Computed values

compound, system, functional, remark, interatomic distance between bonded O and H atoms [Å], interatomic distance between bonded O and P atoms [Å], "length of the hydrogen bond accepted from oxygen, measured between H and the acceptor [Å]", donated H-bond length (H···O) [Å], "height along the surface normal, measured from the adsorbate-free slab's topmost heavy atom [Å]"
amorphous Al₂O₃ with 7.2 OH groups/nm², "O atom (bonded to H and P; accepting an H bond from O, donating an H bond to O) of intact adsorbed BuPO3H2, coverage 0.45 per nm²", r2SCAN+rVV10, "one small patch, and a learned potential made the glass; the surface is metastable, as it has a lower form", 1.00, 1.59, 1.81, 1.69, -0.1